Relaxed structures from a DFT study of SiH2Cl2 adsorbed on Ni/Si-terminated NiSi(111) precovered with 1.9 dmap per nm²

They can include metastable forms and reference structures, such as a clean host or a free molecule. Learned potentials proposed many of the starting structures, and made any amorphous part.

A slab (C15Cl2H38N3Ni56O3Si65), relaxed in rev-vdW-DF2 with the first 68 atoms held:
182
Lattice="12.7812 0 0 -2.3901 12.0786 0 0 0 27.5" pbc="T T F"
Si 12.391 1.375 6
Si 5.402 4.395 6
Si 11.195 7.415 6
Si 4.207 10.434 6
Ni 7.761 0.351 6.214
Ni 0.773 3.371 6.214
Ni 6.566 6.391 6.214
Ni -0.422 9.41 6.214
Si 2.795 2.331 6.349
Si 8.588 5.351 6.349
Si 1.6 8.37 6.349
Si 7.393 11.39 6.349
Si 8.068 2.721 6.425
Si 1.08 5.741 6.425
Si 6.873 8.76 6.425
Si -0.115 11.78 6.425
Ni 10.09 1.681 6.56
Ni 3.102 4.701 6.56
Ni 8.895 7.721 6.56
Ni 1.907 10.74 6.56
Si 5.46 0.657 6.774
Si 11.253 3.677 6.774
Si 4.265 6.697 6.774
Si 10.058 9.716 6.774
Ni 4.741 2.824 7.511
Ni 10.534 5.844 7.511
Ni 3.546 8.863 7.511
Ni 9.339 11.883 7.511
Ni 1.213 1.257 7.78
Ni 7.007 4.277 7.78
Ni 0.018 7.296 7.78
Ni 5.811 10.316 7.78
Si 7.483 0.404 8.517
Si 0.494 3.424 8.517
Si 6.288 6.443 8.517
Si -0.701 9.463 8.517
Ni 8.646 2.4 8.731
Ni 1.658 5.42 8.731
Ni 7.451 8.439 8.731
Ni 0.463 11.459 8.731
Si 10.668 1.36 8.866
Si 3.16 1.75 8.942
Si 3.68 4.379 8.866
Si 8.953 4.77 8.942
Si 9.473 7.399 8.866
Si 1.965 7.789 8.942
Si 2.485 10.419 8.866
Si 7.758 10.809 8.942
Ni 5.182 0.71 9.077
Ni 10.975 3.73 9.077
Ni 3.987 6.749 9.077
Ni 9.78 9.769 9.077
Si 6.345 2.706 9.291
Si -0.643 5.725 9.291
Si 5.15 8.745 9.291
Si -1.838 11.765 9.291
Ni -0.167 1.853 10.028
Ni 5.627 4.873 10.028
Ni -1.362 7.892 10.028
Ni 4.432 10.912 10.028
Ni 9.087 0.286 10.296
Ni 2.099 3.305 10.296
Ni 7.892 6.325 10.296
Ni 0.903 9.345 10.296
Si 8.368 2.453 11.033
Si 1.38 5.472 11.033
Si 7.173 8.492 11.033
Si 0.185 11.512 11.033
Ni 3.73 1.45 11.242
Ni 8.337 10.477 11.196
Ni 9.524 4.466 11.257
Ni 2.54 7.493 11.256
Si 5.751 0.393 11.412
Si 11.537 3.382 11.431
Si 4.574 6.419 11.417
Si 9.834 6.835 11.446
Si 10.365 9.435 11.425
Si 2.84 9.869 11.425
Si 11.015 0.777 11.488
Si 4.036 3.817 11.479
Ni -0.939 5.74 11.548
Ni -2.133 11.788 11.543
Ni 6.047 2.746 11.56
Ni 4.87 8.791 11.571
Si 1.442 1.712 11.75
Si 7.233 4.736 11.764
Si 0.241 7.756 11.757
Si 6.054 10.793 11.776
Ni 6.532 6.949 12.587
Ni 7.627 0.891 12.696
Ni 0.625 3.944 12.731
Ni -0.563 9.999 12.761
Ni 9.935 2.313 12.887
Ni 2.955 5.372 12.863
Ni 8.768 8.37 12.868
Ni 1.782 11.417 12.853
Si 3.404 1.394 13.616
Si 9.201 4.369 13.632
Si 2.174 7.416 13.622
Ni 3.344 9.47 13.607
Si 8.017 10.435 13.562
Ni 11.531 0.435 13.702
Ni 4.564 3.487 13.718
Ni 10.366 6.467 13.657
Si -0.36 5.614 13.844
Ni 1.072 1.746 13.928
Si 6.623 2.543 13.87
Ni -0.115 7.792 13.944
Si 5.282 8.403 13.925
Si -1.587 11.658 13.852
Ni 6.868 4.745 13.96
Si 4.92 5.894 13.966
Ni 5.676 10.646 13.952
Si 11.789 2.727 14.139
Si 10.638 8.781 14.083
Si 3.673 11.737 14.126
Si 1.206 9.667 14.248
Si 9.316 0.49 14.326
Si 2.357 3.613 14.252
Si 8.195 6.591 14.254
O 5.66 0.097 15.726
O 10.436 9.354 15.688
O 11.601 3.178 15.783
H 8.38 9.249 15.794
H 2.445 6.069 16.126
H 0.496 2.049 16.216
H 3.264 9.34 16.21
H 0.884 12.036 16.217
N 2.212 3.978 16.347
H 0.35 4.967 16.37
H 3.963 5.162 16.367
N 8.174 6.773 16.382
C 9.266 9.09 16.447
N 1.261 9.964 16.353
H -0.569 11.006 16.432
H 7.576 4.746 16.544
H 6.072 6.621 16.477
H 6.688 8.293 16.515
H 3.95 2.806 16.631
H 9.345 5.006 16.55
H 10.221 7.154 16.595
H -0.387 8.649 16.578
C -0.106 2.872 16.669
C 2.912 5.242 16.679
H 1.224 7.876 16.715
H 5.318 10.468 16.66
C 0.474 11.162 16.737
H 2.415 1.919 16.821
C 2.679 10.027 16.848
C 0.807 4.096 16.87
C 8.382 5.398 16.912
C 6.865 7.271 16.874
C 9.279 7.624 16.921
C 3.365 11.397 16.908
C 2.926 2.866 17.029
C 0.632 8.764 16.969
H 9.207 11.113 17.177
H 7.759 0.036 17.277
C 4.813 11.169 17.344
C 9.204 10.093 17.59
H 2.861 12.005 17.685
H 11.441 1.505 17.785
H 8.877 2.308 17.769
H 2.853 5.422 17.767
H 0.519 11.305 17.832
H 0.899 4.329 17.948
H 2.684 9.632 17.881
C 12.086 2.373 17.98
H 8.379 5.436 18.014
H 6.855 7.251 17.979
H 9.22 7.566 18.025
H 2.943 3.056 18.117
H 0.607 8.896 18.066
H 8.285 9.958 18.181
H 10.072 9.977 18.26
H 4.865 10.783 18.375
H 11.483 3.162 18.458
H 0.099 2.071 18.682
Si 8.395 2.056 19.148
H 6.947 1.75 19.233
Cl 9.448 0.491 19.975
Cl 8.741 3.737 20.303

A slab (C15Cl2H38N3Ni56O3Si65), relaxed in rev-vdW-DF2 with the first 68 atoms held:
182
Lattice="12.7812 0 0 -2.3901 12.0786 0 0 0 27.5" pbc="T T F"
Si 12.391 1.375 6
Si 5.402 4.395 6
Si 11.195 7.415 6
Si 4.207 10.434 6
Ni 7.761 0.351 6.214
Ni 0.773 3.371 6.214
Ni 6.566 6.391 6.214
Ni -0.422 9.41 6.214
Si 2.795 2.331 6.349
Si 8.588 5.351 6.349
Si 1.6 8.37 6.349
Si 7.393 11.39 6.349
Si 8.068 2.721 6.425
Si 1.08 5.741 6.425
Si 6.873 8.76 6.425
Si -0.115 11.78 6.425
Ni 10.09 1.681 6.56
Ni 3.102 4.701 6.56
Ni 8.895 7.721 6.56
Ni 1.907 10.74 6.56
Si 5.46 0.657 6.774
Si 11.253 3.677 6.774
Si 4.265 6.697 6.774
Si 10.058 9.716 6.774
Ni 4.741 2.824 7.511
Ni 10.534 5.844 7.511
Ni 3.546 8.863 7.511
Ni 9.339 11.883 7.511
Ni 1.213 1.257 7.78
Ni 7.007 4.277 7.78
Ni 0.018 7.296 7.78
Ni 5.811 10.316 7.78
Si 7.483 0.404 8.517
Si 0.494 3.424 8.517
Si 6.288 6.443 8.517
Si -0.701 9.463 8.517
Ni 8.646 2.4 8.731
Ni 1.658 5.42 8.731
Ni 7.451 8.439 8.731
Ni 0.463 11.459 8.731
Si 10.668 1.36 8.866
Si 3.16 1.75 8.942
Si 3.68 4.379 8.866
Si 8.953 4.77 8.942
Si 9.473 7.399 8.866
Si 1.965 7.789 8.942
Si 2.485 10.419 8.866
Si 7.758 10.809 8.942
Ni 5.182 0.71 9.077
Ni 10.975 3.73 9.077
Ni 3.987 6.749 9.077
Ni 9.78 9.769 9.077
Si 6.345 2.706 9.291
Si -0.643 5.725 9.291
Si 5.15 8.745 9.291
Si -1.838 11.765 9.291
Ni -0.167 1.853 10.028
Ni 5.627 4.873 10.028
Ni -1.362 7.892 10.028
Ni 4.432 10.912 10.028
Ni 9.087 0.286 10.296
Ni 2.099 3.305 10.296
Ni 7.892 6.325 10.296
Ni 0.903 9.345 10.296
Si 8.368 2.453 11.033
Si 1.38 5.472 11.033
Si 7.173 8.492 11.033
Si 0.185 11.512 11.033
Ni 8.347 10.482 11.222
Ni 3.721 1.449 11.277
Ni 9.557 4.464 11.295
Ni 2.56 7.495 11.272
Si 5.722 0.378 11.413
Si 11.584 3.386 11.449
Si 4.555 6.387 11.436
Si 9.843 6.828 11.402
Si 10.355 9.424 11.433
Si 2.846 9.859 11.402
Si 11.038 0.768 11.46
Si 4.052 3.783 11.465
Ni 6.088 2.718 11.593
Ni -0.905 5.751 11.579
Ni 4.875 8.772 11.567
Ni -2.127 11.777 11.55
Si 7.247 4.737 11.704
Si 0.27 7.746 11.718
Si 6.076 10.752 11.712
Si 1.421 1.732 11.781
Ni 6.497 6.93 12.565
Ni 7.62 0.848 12.669
Ni 0.681 3.966 12.719
Ni 9.888 2.263 12.844
Ni -0.578 9.93 12.763
Ni 2.957 5.297 12.88
Ni 8.755 8.329 12.857
Ni 1.745 11.335 12.863
Si 9.121 4.309 13.62
Ni 10.275 6.364 13.59
Si 2.135 7.303 13.642
Ni 3.291 9.371 13.571
Si 8.055 10.396 13.612
Ni 11.54 0.431 13.688
Si 3.404 1.315 13.66
Ni 4.615 3.369 13.672
Ni -0.181 7.54 13.844
Si -1.577 11.619 13.842
Ni 6.812 4.723 13.85
Si 5.199 8.299 13.93
Ni 5.686 10.517 13.856
Ni 1.05 1.727 13.973
Si 6.766 2.51 14.028
Si 11.817 2.8 13.971
Si 4.881 5.824 13.994
Si 3.709 11.638 13.966
Si 10.634 8.636 14.067
Si 9.296 0.443 14.216
Si 8.13 6.552 14.212
Si 1.144 9.508 14.222
Si 2.431 3.527 14.274
Si -0.713 5.265 14.288
H 7.163 2.208 15.45
O 6.11 0.003 15.595
O 10.484 9.076 15.7
H 4.131 0.198 16.014
O -0.461 5.436 15.971
H 8.463 9.212 16.056
H 0 11.587 16.246
N 8.055 6.655 16.3
N 1.156 9.795 16.296
H 3.273 9.799 16.329
H 4.618 3.437 16.372
H -0.044 3.456 16.362
H 7.24 4.692 16.406
H 5.95 6.704 16.431
H 6.715 8.314 16.445
N 2.519 3.716 16.46
H 9.021 4.769 16.46
H 4.091 5.13 16.519
H 1.828 5.688 16.509
H 10.144 6.816 16.504
H 0.124 7.942 16.519
C 2.655 11.874 16.497
Si 9.511 0.487 16.566
H 1.909 7.848 16.618
C 9.38 8.843 16.561
H -0.909 10.099 16.568
H 3.023 1.696 16.722
H 1.272 1.999 16.689
C 0.092 4.453 16.831
C 8.097 5.253 16.802
C 6.806 7.283 16.805
C 2.452 10.374 16.788
C 0.023 10.629 16.778
C 3.892 4.104 16.859
C 9.251 7.344 16.877
C 1.027 8.44 16.899
H 10.945 0.384 16.974
C 2.236 2.385 17.047
C 1.591 4.741 17.016
H 5.557 1.626 17.527
Cl 6.245 10.898 17.541
H 9.761 10.699 17.612
Cl 8.868 2.142 17.711
C 5.34 0.577 17.771
C 9.601 9.637 17.843
H 8.073 5.269 17.906
H 6.815 7.273 17.909
H 2.468 10.199 17.88
H 0.135 10.798 17.864
H 3.986 4.047 17.959
H 11.051 4.256 17.978
H 9.192 7.194 17.971
H 0.977 8.539 17.998
H 2.24 2.458 18.149
H 1.835 4.85 18.092
C -0.668 4.476 18.151
H 6.222 0.161 18.279
H 10.479 9.252 18.386
H 4.482 0.536 18.461
H 8.72 9.558 18.497
H -0.582 5.469 18.624
H -0.271 3.721 18.847

A slab (C15Cl2H38N3Ni56O3Si65), relaxed in rev-vdW-DF2 with the first 68 atoms held:
182
Lattice="12.7812 0 0 -2.3901 12.0786 0 0 0 27.5" pbc="T T F"
Si 12.391 1.375 6
Si 5.402 4.395 6
Si 11.195 7.415 6
Si 4.207 10.434 6
Ni 7.761 0.351 6.214
Ni 0.773 3.371 6.214
Ni 6.566 6.391 6.214
Ni -0.422 9.41 6.214
Si 2.795 2.331 6.349
Si 8.588 5.351 6.349
Si 1.6 8.37 6.349
Si 7.393 11.39 6.349
Si 8.068 2.721 6.425
Si 1.08 5.741 6.425
Si 6.873 8.76 6.425
Si -0.115 11.78 6.425
Ni 10.09 1.681 6.56
Ni 3.102 4.701 6.56
Ni 8.895 7.721 6.56
Ni 1.907 10.74 6.56
Si 5.46 0.657 6.774
Si 11.253 3.677 6.774
Si 4.265 6.697 6.774
Si 10.058 9.716 6.774
Ni 4.741 2.824 7.511
Ni 10.534 5.844 7.511
Ni 3.546 8.863 7.511
Ni 9.339 11.883 7.511
Ni 1.213 1.257 7.78
Ni 7.007 4.277 7.78
Ni 0.018 7.296 7.78
Ni 5.811 10.316 7.78
Si 7.483 0.404 8.517
Si 0.494 3.424 8.517
Si 6.288 6.443 8.517
Si -0.701 9.463 8.517
Ni 8.646 2.4 8.731
Ni 1.658 5.42 8.731
Ni 7.451 8.439 8.731
Ni 0.463 11.459 8.731
Si 10.668 1.36 8.866
Si 3.16 1.75 8.942
Si 3.68 4.379 8.866
Si 8.953 4.77 8.942
Si 9.473 7.399 8.866
Si 1.965 7.789 8.942
Si 2.485 10.419 8.866
Si 7.758 10.809 8.942
Ni 5.182 0.71 9.077
Ni 10.975 3.73 9.077
Ni 3.987 6.749 9.077
Ni 9.78 9.769 9.077
Si 6.345 2.706 9.291
Si -0.643 5.725 9.291
Si 5.15 8.745 9.291
Si -1.838 11.765 9.291
Ni -0.167 1.853 10.028
Ni 5.627 4.873 10.028
Ni -1.362 7.892 10.028
Ni 4.432 10.912 10.028
Ni 9.087 0.286 10.296
Ni 2.099 3.305 10.296
Ni 7.892 6.325 10.296
Ni 0.903 9.345 10.296
Si 8.368 2.453 11.033
Si 1.38 5.472 11.033
Si 7.173 8.492 11.033
Si 0.185 11.512 11.033
Ni 3.73 1.45 11.242
Ni 8.338 10.476 11.195
Ni 9.522 4.467 11.252
Ni 2.537 7.492 11.257
Si 5.752 0.393 11.413
Si 11.534 3.38 11.43
Si 4.571 6.419 11.418
Si 9.832 6.837 11.447
Si 10.367 9.436 11.428
Si 2.84 9.869 11.427
Si 11.015 0.773 11.492
Si 4.033 3.819 11.483
Ni -0.944 5.74 11.54
Ni -2.132 11.79 11.549
Ni 6.043 2.748 11.559
Ni 4.871 8.791 11.572
Si 1.443 1.713 11.75
Si 7.232 4.737 11.76
Si 0.238 7.757 11.76
Si 6.054 10.793 11.779
Ni 6.529 6.95 12.589
Ni 7.626 0.896 12.696
Ni 0.628 3.945 12.714
Ni -0.563 10.001 12.771
Ni 9.938 2.314 12.884
Ni 2.949 5.373 12.869
Ni 8.771 8.37 12.873
Ni 1.785 11.42 12.854
Si 3.395 1.394 13.615
Si 9.189 4.363 13.623
Si 2.181 7.423 13.626
Ni 3.356 9.479 13.608
Si 8.024 10.441 13.561
Ni 11.532 0.444 13.718
Ni 4.546 3.487 13.726
Ni 10.369 6.466 13.655
Si -0.34 5.632 13.818
Ni 1.065 1.74 13.929
Si 6.606 2.543 13.867
Si 5.293 8.411 13.929
Si -1.592 11.654 13.864
Ni 6.855 4.743 13.951
Si 4.912 5.899 13.966
Ni -0.11 7.804 13.952
Ni 5.68 10.654 13.959
Si 11.809 2.733 14.123
Si 10.639 8.783 14.097
Si 3.678 11.746 14.132
Si 8.194 6.577 14.248
Si 9.316 0.495 14.32
Si 2.33 3.609 14.258
Si 1.222 9.671 14.251
O 5.659 0.136 15.72
O 11.563 3.314 15.711
O 10.422 9.334 15.712
H 8.366 9.182 15.763
H 2.541 6.034 16.163
H 3.329 9.409 16.216
H 0.846 12.018 16.185
N 2.151 3.961 16.347
N 1.299 9.961 16.345
H 3.985 5.01 16.378
H 0.364 5.088 16.381
N 8.165 6.729 16.393
C 9.237 9.047 16.441
H -0.565 10.939 16.445
H 0.234 2.094 16.535
H 7.573 4.699 16.545
H 9.34 4.964 16.53
H 6.065 6.569 16.488
H 6.674 8.243 16.532
H 10.211 7.122 16.583
H -0.311 8.597 16.568
H 3.81 2.686 16.652
C -0.281 3.055 16.746
C 2.946 5.165 16.699
H 1.322 7.876 16.718
H 5.372 10.708 16.749
C 0.479 11.137 16.725
H 2.225 1.881 16.755
C 0.76 4.188 16.881
C 8.381 5.35 16.907
C 6.856 7.22 16.887
C 9.27 7.583 16.921
C 2.714 10.07 16.852
C 3.34 11.467 16.924
C 2.778 2.791 17.018
C 0.702 8.746 16.965
H 9.118 11.07 17.163
C 4.774 11.329 17.437
H 7.637 0.242 17.48
C 9.119 10.051 17.578
H 2.771 12.065 17.663
H 2.906 5.329 17.791
H 0.545 11.294 17.816
H 10.953 2.119 17.927
H 2.719 9.671 17.883
C 11.691 2.927 18.035
H 0.896 4.423 17.954
H 8.389 5.375 18.012
H 6.846 7.197 17.993
H 9.226 7.529 18.026
H 2.769 2.944 18.111
H 0.664 8.884 18.06
H 8.184 9.898 18.14
H 11.146 3.865 18.23
H 9.968 9.936 18.272
H 0.793 0.354 18.449
H 4.789 10.88 18.444
H -0.442 2.726 18.901
Si 0.689 0.198 19.917
H 12.078 0.185 20.421
Cl -0.793 10.509 20.466
Cl 1.7 1.759 20.807

A slab (C15Cl2H38N3Ni56O3Si65), relaxed in rev-vdW-DF2 with the first 68 atoms held:
182
Lattice="12.7812 0 0 -2.3901 12.0786 0 0 0 27.5" pbc="T T F"
Si 12.391 1.375 6
Si 5.402 4.395 6
Si 11.195 7.415 6
Si 4.207 10.434 6
Ni 7.761 0.351 6.214
Ni 0.773 3.371 6.214
Ni 6.566 6.391 6.214
Ni -0.422 9.41 6.214
Si 2.795 2.331 6.349
Si 8.588 5.351 6.349
Si 1.6 8.37 6.349
Si 7.393 11.39 6.349
Si 8.068 2.721 6.425
Si 1.08 5.741 6.425
Si 6.873 8.76 6.425
Si -0.115 11.78 6.425
Ni 10.09 1.681 6.56
Ni 3.102 4.701 6.56
Ni 8.895 7.721 6.56
Ni 1.907 10.74 6.56
Si 5.46 0.657 6.774
Si 11.253 3.677 6.774
Si 4.265 6.697 6.774
Si 10.058 9.716 6.774
Ni 4.741 2.824 7.511
Ni 10.534 5.844 7.511
Ni 3.546 8.863 7.511
Ni 9.339 11.883 7.511
Ni 1.213 1.257 7.78
Ni 7.007 4.277 7.78
Ni 0.018 7.296 7.78
Ni 5.811 10.316 7.78
Si 7.483 0.404 8.517
Si 0.494 3.424 8.517
Si 6.288 6.443 8.517
Si -0.701 9.463 8.517
Ni 8.646 2.4 8.731
Ni 1.658 5.42 8.731
Ni 7.451 8.439 8.731
Ni 0.463 11.459 8.731
Si 10.668 1.36 8.866
Si 3.16 1.75 8.942
Si 3.68 4.379 8.866
Si 8.953 4.77 8.942
Si 9.473 7.399 8.866
Si 1.965 7.789 8.942
Si 2.485 10.419 8.866
Si 7.758 10.809 8.942
Ni 5.182 0.71 9.077
Ni 10.975 3.73 9.077
Ni 3.987 6.749 9.077
Ni 9.78 9.769 9.077
Si 6.345 2.706 9.291
Si -0.643 5.725 9.291
Si 5.15 8.745 9.291
Si -1.838 11.765 9.291
Ni -0.167 1.853 10.028
Ni 5.627 4.873 10.028
Ni -1.362 7.892 10.028
Ni 4.432 10.912 10.028
Ni 9.087 0.286 10.296
Ni 2.099 3.305 10.296
Ni 7.892 6.325 10.296
Ni 0.903 9.345 10.296
Si 8.368 2.453 11.033
Si 1.38 5.472 11.033
Si 7.173 8.492 11.033
Si 0.185 11.512 11.033
Ni 3.73 1.451 11.242
Ni 8.337 10.477 11.196
Ni 9.523 4.467 11.256
Ni 2.539 7.493 11.256
Si 5.751 0.393 11.412
Si 11.536 3.382 11.43
Si 4.573 6.419 11.418
Si 9.833 6.835 11.446
Si 10.365 9.435 11.425
Si 2.839 9.87 11.426
Si 11.015 0.777 11.488
Si 4.035 3.817 11.481
Ni -0.94 5.74 11.547
Ni -2.133 11.788 11.544
Ni 6.046 2.747 11.561
Ni 4.87 8.791 11.571
Si 1.442 1.713 11.751
Si 7.233 4.737 11.765
Si 0.24 7.756 11.758
Si 6.053 10.793 11.776
Ni 6.532 6.949 12.587
Ni 7.626 0.893 12.697
Ni 0.625 3.945 12.728
Ni -0.564 10 12.762
Ni 9.935 2.314 12.886
Ni 2.953 5.373 12.865
Ni 8.768 8.371 12.868
Ni 1.782 11.419 12.854
Si 3.402 1.395 13.617
Si 9.199 4.37 13.631
Si 2.173 7.418 13.623
Ni 3.344 9.472 13.607
Si 8.018 10.437 13.561
Ni 11.531 0.438 13.704
Ni 4.561 3.488 13.722
Ni 10.367 6.469 13.657
Si -0.357 5.618 13.839
Ni 1.07 1.747 13.929
Si 6.62 2.544 13.871
Ni -0.116 7.795 13.946
Si 5.282 8.404 13.924
Si -1.588 11.66 13.853
Ni 6.866 4.747 13.96
Si 4.918 5.896 13.966
Ni 5.676 10.647 13.952
Si 11.79 2.729 14.136
Si 10.637 8.784 14.085
Si 3.674 11.738 14.127
Si 1.206 9.67 14.249
Si 9.315 0.492 14.326
Si 2.351 3.613 14.255
Si 8.195 6.593 14.255
O 5.666 0.095 15.729
O 10.432 9.36 15.687
O 11.59 3.203 15.771
H 8.375 9.252 15.789
H 2.453 6.068 16.132
H 3.261 9.335 16.208
H 0.895 12.041 16.219
H 0.456 2.055 16.261
N 2.198 3.979 16.35
H 0.345 4.987 16.373
H 3.961 5.144 16.371
N 8.174 6.777 16.383
C 9.26 9.097 16.445
N 1.262 9.968 16.354
H -0.564 11.018 16.433
H 7.582 4.748 16.546
H 9.35 5.013 16.546
H 6.072 6.618 16.476
H 6.684 8.291 16.516
H 3.923 2.79 16.64
H 10.219 7.164 16.601
H -0.392 8.661 16.581
C -0.137 2.9 16.682
C 2.911 5.236 16.684
H 1.215 7.88 16.716
H 5.32 10.453 16.651
C 0.481 11.169 16.738
H 2.38 1.917 16.821
C 2.681 10.024 16.848
C 0.793 4.113 16.873
C 8.388 5.402 16.911
C 6.863 7.269 16.874
C 9.275 7.632 16.922
C 3.373 11.392 16.908
C 2.898 2.86 17.033
C 0.628 8.771 16.97
H 9.195 11.122 17.169
H 7.774 0.019 17.272
C 4.82 11.156 17.338
C 9.194 10.104 17.584
H 2.873 11.999 17.689
H 11.36 1.587 17.807
H 8.769 2.339 17.795
H 2.855 5.415 17.772
H 0.525 11.311 17.833
H 2.685 9.628 17.88
C 12.017 2.448 17.993
H 0.891 4.347 17.951
H 8.387 5.44 18.013
H 6.852 7.248 17.979
H 9.213 7.577 18.026
H 2.912 3.046 18.122
H 0.605 8.903 18.067
H 8.273 9.969 18.174
H 10.06 9.991 18.257
H 11.416 3.262 18.433
H 4.874 10.766 18.368
H 0.007 2.153 18.722
H 6.838 1.678 19.214
Si 8.271 2.056 19.162
Cl 9.384 0.541 20.004
Cl 8.507 3.746 20.33
